Computed values

We ran r2SCAN on Pb2ZrNbO6 (P4/mmm) (at 8 GPa) and found that its length of lattice vector a is 5.735 angstrom, its unit-cell parameter c is 4.059 angstrom, its calculated density is 8.638 g/cm3, its average distance from each atom to its closest neighbor is 2.174 angstrom, its minimum first-shell distance around O is 1.983 angstrom and its longest O bond length in the first coordination shell is 2.072 angstrom.
When a sheet of GeSb2SeTe3 (-1.2% biaxial strain in its plane) is calculated with PW91, the mh* (harmonic average over directions) is 0.255 mₑ.
When intermetallic PtAgCuAl (F-43m, #216) (on the lattice of NiAgCuAl) is calculated with PBEsol, the density of states within about 0.2 eV of the Fermi energy is 0.289 states/eV per atom and the ⟨vF⟩ is 11.36 10⁵ m/s.
We ran PBEsol on BaSrRu2O6 (barium strontium ruthenium oxide) (Amm2, #38) (+0.5% biaxial strain in the (010) plane) and found that its length of lattice vector a is 7.491 angstrom, its cell parameter along the b axis is 3.235 angstrom, its unit-cell parameter c is 10.35 angstrom, its calculated density is 6.926 g/cm3, its average distance from each atom to its closest neighbor is 2.111 angstrom and its minimum first-shell distance around Ru is 1.938 angstrom.
When CdMnTe2 (cadmium manganese telluride) (Cm, #8) is calculated with PBEsol, the length of lattice vector a is 7.674 angstrom, the cell parameter along the b axis is 4.501 angstrom, the unit-cell parameter c is 7.716 angstrom, the calculated density is 5.580 g/cm3, the average distance from each atom to its closest neighbor is 2.697 angstrom and the conventional-cell β is 109.3 deg.
When Cs6CdZnBr10 (cesium cadmium zinc bromide) (I-42m, #121) (+3% biaxial strain in the (001) plane, other dimensions held) is calculated with PBE+D3, the calculated energy band gap is 3.24 eV.
When Ge2ZnH6 (I4/mmm) is calculated with PET-MAD-S 1.6 (machine-learned potential), the formation energy from the elements is 0.63 eV/atom.
When Au3BrCl2IRb (P4/mmm, #123) is calculated with PBEsol, the formation energy from the elements is -0.24 eV/atom.
When Y2InN3 (yttrium indium nitride) (P-3m1, #164) is calculated with PBEsol (remark: without LO-TO splitting), the highest Γ-point phonon frequency is 560 cm-1.
We ran rigid-ion Morse (force field) on O6Si2Zr (C222, #21) (+1.2% biaxial strain in the (001) plane) and found that its volume per atom is 17.8 Å^3/atom.
When ZrTiPtSe6 (R3) is calculated with PBE (remark: doubtful: the gap is so narrow that the bands may be inverted), the mh* (harmonic average over directions) is 0.267 mₑ.
When Mn3Ni2Si (manganese nickel silicide) (Fd-3m, #227) (+0.5% biaxial strain in the (001) plane) is calculated with PBEsol, the volume per atom is 12.2 Å^3/atom.